Calculated properties

CGaMo2 MAX phase in P6_3/mmc, #194 by PBEsol -> basal-plane resistivity due to electron-phonon scattering at 300 K 20.52 μΩ-cm, c-axis electron-phonon resistivity at 300 K 56.70 μΩ-cm, dimensionless electron–phonon coupling λel-ph 0.719, electronic mean free path at T = 300 K 3.775 nm
MgTi5Al2 in Cmmm by EAM (force field) -> speed of sound (shear waves, polycrystal) 2.344 km/s, θD^el 298.1 K
Mg2Si2Sr in I4/mmm, #139 by PBEsol (remark: doubtful: two programs disagree under PBEsol) -> direction-averaged ρλ 27.88 10⁻¹⁶ Ω m², ρλ along the c-axis 24.64 10⁻¹⁶ Ω m²
HgMg2Te6Zn3 in P3m1, #156 by HSEsol -> average volume per atom 30.6 Å³ per atom
AgOTe in P1, #1, biaxially strained by -1% in the (001) plane by PET-OMAD-S (machine-learned potential) (remark: doubtful: it relaxed to a cell whose proportions differ from the given one's by over 8%) -> energy relative to the unstrained structure -2.986 meV atom⁻¹, direction-averaged in-plane stress σip (positive for tension) 1.351 GPa
CoGe4Pd in R-3m, #166, biaxially strained by -2% in the (0001) plane by r²SCAN+rVV10 -> average volume per atom 16.1 Å³ per atom
Ga2Se4Zn in P-42m, #111 by r2SCAN -> frequency of the lowest Γ-point optical mode (negative values denote imaginary frequencies) 77.34 cm^-1
CsHPd2 in Fd-3m, #227 by optB88-vdW -> ν_VRH 0.359, isotropic aggregate VP 3.309 km/s, speed of sound (shear waves, polycrystal) 1.551 km/s, θD^el 194.7 K